Task: estimate the r²SCAN result for La₄Nd₂O₉ in #12.
Answer: density 6.62 g/cm³ and energy above competing phases 12 meV/atom

Task: estimate the r2SCAN+U result for VBO₄ in #82.
Answer: density 2.50 g/cm³

Task: estimate the r²SCAN result for W₃IrC₂ in #187.
Answer: density 17.72 g/cm³, energy above competing phases 48 meV/atom, cohesive energy 7.88 eV/atom and states at Fermi level 0.24 per eV per atom

Task: estimate the r²SCAN result for Mg₂RhPdIn₂ in #115.
Answer: density 6.53 g/cm³, energy above competing phases 15 meV/atom, cohesive energy 3.48 eV/atom and states at Fermi level 0.38 per eV per atom

Q: What does r²SCAN give for Sr₂CaNb₄O₈Te in #11?
A: The density is 5.73 g/cm³, the energy above competing phases is 36 meV/atom and the cohesive energy is 6.29 eV/atom.

Task: estimate the r²SCAN result for Sc4Hf2Si6O19N2 in C2/m.
Answer: density 4.54 g/cm³ and cohesive energy 6.83 eV/atom

Task: estimate the GGA-PBEsol result for Tb5Al3 in P63/mcm.
Answer: density 7.01 g/cm³, energy above competing phases 83 meV/atom and states at Fermi level 1.26 per eV per atom

Q: What does r2SCAN+rVV10 give for ScBeSi in #194?
A: The density is 3.03 g/cm³, the energy above competing phases is -23 meV/atom, the cohesive energy is 4.95 eV/atom and the states at Fermi level is 0.43 per eV per atom.

Task: estimate the GGA-PBEsol result for Ni₃Ge₂ in #187.
Answer: density 8.43 g/cm³, energy above competing phases 53 meV/atom and states at Fermi level 0.45 per eV per atom

Q: What does r²SCAN give for Cu₂InO₄ in #166?
A: The density is 6.40 g/cm³, the energy above competing phases is 54 meV/atom, the cohesive energy is 4.13 eV/atom and the states at Fermi level is 0.47 per eV per atom.

Experimentally, AgMnO4 (P21/c) has a density of 4.49 g/cm³ (298 K).
Q: What does r²SCAN give for AgMnO₄ in #88?
A: The density is 5.13 g/cm³, the energy above competing phases is 102 meV/atom and the cohesive energy is 3.87 eV/atom.

Q: What does r²SCAN give for K₄Mg₂TiNiAs₄ in #23?
A: The density is 3.40 g/cm³, the energy above competing phases is 76 meV/atom and the cohesive energy is 3.01 eV/atom.

Task: estimate the r2SCAN+rVV10 result for Si₂O₃(CN₂) in #155.
Answer: density 1.64 g/cm³, energy above competing phases 135 meV/atom and cohesive energy 6.23 eV/atom

Q: What does r²SCAN give for MgTi3N4 in Pm-3m?
A: The density is 4.91 g/cm³, the energy above competing phases is 6 meV/atom, the cohesive energy is 6.13 eV/atom and the states at Fermi level is 0.24 per eV per atom.

Q: What does r2SCAN+rVV10 give for BaSr₂SnS₄ in #8?
A: The density is 4.06 g/cm³, the energy above competing phases is 41 meV/atom and the cohesive energy is 4.71 eV/atom.

Q: What does r²SCAN give for CePd₆O₈ in #225?
A: The density is 6.72 g/cm³, the energy above competing phases is 7 meV/atom and the cohesive energy is 4.63 eV/atom.

Q: What does r²SCAN give for WOsB₂ in #187?
A: The density is 15.22 g/cm³, the energy above competing phases is 143 meV/atom, the cohesive energy is 7.30 eV/atom and the states at Fermi level is 0.20 per eV per atom.

Task: estimate the r²SCAN result for K7Pd6(Se2)3(BF4)Se6 in R3m.
Answer: density 4.41 g/cm³, energy above competing phases 52 meV/atom and cohesive energy 3.60 eV/atom

Q: What does r²SCAN give for In₃S₄ in #11 (spin-paired calculation)?
A: The density is 4.92 g/cm³, the cohesive energy is 3.39 eV/atom and the states at Fermi level is 0.19 per eV per atom.

Q: What does r²SCAN give for Be5O4F2 in Amm2?
A: The density is 2.83 g/cm³, the energy above competing phases is 139 meV/atom and the cohesive energy is 5.90 eV/atom.

Task: estimate the r²SCAN result for Re₄O in #164.
Answer: density 18.31 g/cm³, cohesive energy 7.10 eV/atom and states at Fermi level 0.435 per eV per atom

Q: What does r2SCAN+U give for Cu₃Ta₇O₁₉ in #176?
A: The density is 8.60 g/cm³ and the energy above competing phases is 9 meV/atom.

Q: What does rev-vdW-DF2 give for AgPdAuSiSe₄ in #45?
A: The density is 6.54 g/cm³ and the energy above competing phases is 31 meV/atom.

Q: What does r²SCAN give for HfMn3Co4 in P4/mmm?
A: The density is 9.55 g/cm³, the energy above competing phases is 44 meV/atom, the cohesive energy is 4.59 eV/atom and the states at Fermi level is 0.58 per eV per atom.